Q: What does r²SCAN+rVV10 give for LaLuV₂O₈ in I4̄m2 (biaxial ε∥ = -2.4%, (100) plane)?
A: The mean electron mass is 1.18 electron masses.

Task: estimate the r²SCAN+D3(BJ) result for SnPt₂O₆ in C2/m (under +4.5% shear between [001] and [010]) (remark: doubtful).
Answer: mean electron mass 1.17 electron masses